Q: What does DFT-HSE06 give for an O vacancy with one H inside, in amorphous GaZnO (cation ratio Ga:Zn = 1:5) (remark: a learned potential made the glass; not checked against measurements)?
A: The standard deviation of the per-H reaction energy for H uptake by the vacancy from H₂ gas across sites, charge state 0 when empty, +1 when filled, E_F at the conduction band minimum is 0.28 eV and the standard deviation of the per-H reaction energy for H uptake by the vacancy from H₂ gas across sites, charge state +2 when empty, +1 when filled, E_F at the conduction band minimum is 0.51 eV.

Task: estimate the LAK on r2SCAN geometries result for an O atom (bonded to 2 In and 1 Ga; 3.29 Å from the defect) at interstitial H (charge -1; as a hydroxyl; nearest metals In at 2.6 Å, In at 2.7 Å, Ga at 2.9 Å, Ga at 3.0 Å and Ga at 3.2 Å) in amorphous oxide of In and Ga in the atomic ratio 1:2 (remark: such values missed their lab check; a learned potential made the glass; metals trap two of the electrons, and in HSE06 such forms are almost never as stable as charge +1; includes a lasting rearrangement of the glass).
Answer: ¹⁷O quadrupolar coupling constant C_Q 5.48 MHz

Q: What does harmonic transition-state theory on optB88-vdW//rev-vdW-DF2 give for the reaction SiI3* → SiI2* + I* on Si-terminated tetragonal WSi2(112) (remark: the same calculation in rev-vdW-DF2 missed its lab check on barriers)?
A: The log10(k_f/s⁻¹) at 200 °C is 9.3, the log10(k_f/s⁻¹) at 300 °C is 10.0 and the log10(k_f/s⁻¹) at 400 °C is 10.5.

Task: estimate the r2SCAN on r2SCAN+rVV10 geometries result for a C atom (bonded to 2 H, N and C; one of 3 alike) of intact adsorbed NEt3 on pristine Mo(110) (coverage = 0.89/nm2).
Answer: ground-state QTAIM charge of C 0.29 e, Q_Bader of C (final state, incl. core-hole charge) -0.79 e, Bader electron gain ΔN of the adsorbate in response to core ionization (overestimates the transferred charge) 0.45 and initial-state ΔBE(C 1s) range across like atoms (max − min) 0.17 eV

Q: What does rev-vdW-DF2 give for the reaction AlH3(N(CH3)3)* → AlH2(N(CH3)3)* + H* on Al-terminated θ-CuAl2(001) (remark: this method missed its lab check)?
A: The reaction barrier measured from the adsorbed reactant is 0.65 eV and the apparent activation energy relative to the gas-phase reactant is -1.10 eV.

Task: estimate the r2SCAN+rVV10 result for a surface O atom (bonded to Hf, and to Hf of the adsorbate; 0.1 Å above the adsorbate-free surface's top heavy atom) beside the adsorbed product of the step O-H* + O-Hf(OH)3* → (O)2Hf(OH)2* + H2O (earlier: HfCl4 binds at O-H and loses Cl as HCl, then H2O replaces the grafted group's Cl with OH, releasing HCl (three times)) on hydroxylated monoclinic HfO2(-111), with 2.3 terminal OH and 2.3 bridging OH per nm² (coverage 0.76 per nm²) (remark: the product may have lower forms).
Answer: r(O-Hf) 2.04 angstrom and r(O_surf–Hf_ads) 1.89 angstrom

Task: estimate the HSE06 ΔSCF on r2SCAN+rVV10 geometries result for an O atom (bonded to C) of intact adsorbed CoCp(CO)2 on a-Al₂O₃ (7.2 F/nm²) (coverage = 0.90/nm2) (remark: its lab check passed, but had no case like this; one small patch, and a learned potential made the glass; the surface is metastable, as it has a lower form; a bond of the surface opens).
Answer: O 1s binding energy (referenced to the vacuum level of the adsorbate-free surface, calibrated to one measured line) 539.78 eV and E_B(O 1s) − E_B(substrate O 1s) 2.06 eV

Task: estimate the r2SCAN+rVV10 result for a free-standing (100) film of 6 cation layers cut from monoclinic (P21/c) ZrO2 (with 1 × (O replaced by 2 F) on each face per 28 Å² cell) (remark: not checked against measurements; the k-mesh can miss a band edge).
Answer: EA (bulk band edge, mean of both faces) 4.81 eV

Task: estimate the DFT-r2SCAN result for an In atom (with a share of the trapped electrons; neighbours O at 2.10, 2.10, 2.14, 2.29 and 2.32 Å; nearest metal Ga at 2.99 Å; 2.0 Å from the defect) at an O vacancy (charge 0; the missing O was bonded to 3 In and 1 Zn; nearest metals In at 1.4 Å, In at 2.0 Å, In at 2.7 Å, Zn at 2.7 Å and Ga at 3.1 Å) in InGaZnO₄ (amorphous, quench rate = 3 K/ps) (remark: a learned potential made the glass; it may ionize in a larger cell).
Answer: defect-induced increase in the s-electron population of the atom's sphere 0.05

Task: estimate the PBEsol ΔSCF on r2SCAN+rVV10 geometries result for a surface Ti atom (bonded to 5 N, and to F of the adsorbate; level with the adsorbate-free surface's top heavy atom; one of 4 alike) beside intact adsorbed MoF6 on bare TiN(100) surface (coverage = 0.86/nm2) (remark: its lab check passed, but had no case like this; its calibration, in a metal, may not carry over).
Answer: Ti 2p3/2 core-electron binding energy (CEBE) from E_F on a scale anchored to one measured line 454.94 eV

Q: What does DFT-PBEsol give for ordered As-for-N substitution (1 per 8 N sites) in aluminum nitride (space group P6₃mc) (hexagonal wurtzite, P3m1-symmetric Al₈N₇As cell with no net charge, shear deformation in the (101̄0)[1̄21̄0] system, otherwise stress-free)?
A: The shear stress based on instantaneous area at a shear strain γ of 19.2% is 10.8 GPa, the shear stress based on instantaneous area at a shear strain γ of 21% is 10.9 GPa, the shear stress based on instantaneous area at a shear strain γ of 24.5% is 11.3 GPa, the shear stress based on instantaneous area at a shear strain γ of 26.2% is 11.4 GPa, the shear stress based on instantaneous area at a shear strain γ of 27.1% is 11.3 GPa and the shear stress based on instantaneous area at a shear strain γ of 28% is -13.1 GPa.

Q: What does ωB97M-V//ωB97X-D3(BJ) give for the gas-phase reaction SiCl(CH3)3 + Si(OH)(CH3)(OSiH3)2 → Si(CH3)(OSiH3)2(OSi(CH3)3) + HCl (second reactant: a molecular model of a silanol beside a methyl; surface modeled: a low-k organosilicate) (remark: not checked against measurements)?
A: The enthalpy of the singlet transition state relative to the separated reactants at 298 K is 94.2 kJ/mol.

Task: estimate the r2SCAN+rVV10 result for the reaction Si-H* + Ir(acac)3 → Si-Ir(acac)2* + Hacac (ligand exchange on a hydrogen-ended surface) on Si(100)-(2×1), with one H on each dimer atom (1.18 nm² cell) (remark: not checked against measurements; a structure isn't fully relaxed).
Answer: pre-reaction adsorption energy, negative when bound -0.64 eV, reaction energy from separated reactants to separated products 0.74 eV, E_rxn at the most stable site found (separated products vs. separated reactants) -0.17 eV and ΔE_rxn from the separated reactants to the adsorbed products, prior to desorption -0.25 eV

Task: estimate the scalar-relativistic MP2 result for an isolated pair of neutral P and Mo atoms (lowest electronic state found, spin-unrestricted) (remark: unlike r2SCAN's).
Answer: N↑ − N↓ at 1.3 Å separation 1

Task: estimate the LAK on r2SCAN geometries result for an O atom (neighbours Ga at 1.85 Å (which has 4 O), Zn at 1.93 Å (4 O), Zn at 1.95 Å (3 O); 3.22 Å from the defect) at an O vacancy (charge +1; the missing O was bonded to 4 Zn; nearest metals Zn at 1.8 Å, Zn at 1.9 Å, Zn at 2.0 Å, Zn at 2.3 Å and Ga at 3.5 Å) in a-InGaZnO (In:Ga:Zn = 1:1:4) (remark: not checked against measurements; a learned potential made the glass; this form is never the stable one in HSE06).
Answer: ¹⁷O isotropic hyperfine coupling constant -17.9 MHz, principal ¹⁷O hyperfine coupling constant of smallest magnitude -8.8 MHz, principal value of A(¹⁷O) with the second-largest magnitude -9.1 MHz and ¹⁷O HFC tensor principal value of greatest magnitude -35.9 MHz

Task: estimate the r2SCAN+rVV10//rev-vdW-DF2 result for SiH4 adsorbed on Ni-terminated δ-Ni2Si(100) (axes b < a < c) (remark: the same calculation in rev-vdW-DF2 missed its lab check).
Answer: adsorption energy (negative values indicate binding) -2.01 eV